compound & case & functional & remark & minimum principal in-plane strain vs. the bulk lattice (tensile > 0) [%] & in-plane ε_max relative to the bulk lattice parameters, tensile positive [%] & E_fixed − E_relaxed for the in-plane lattice [meV per cation] \\
\hline
polar o-phase (Pca21) HfO2 (010) film with 2 layers of metal ions and vacuum on both sides & unpassivated film, lattice optimized in the film plane, pre-relaxation areas, c is the polar axis & r²SCAN+rVV10 & not checked against measurements; the film left that phase as it relaxed, and what it became depends on the search & -10.62 & 7.96 & 511.2 \\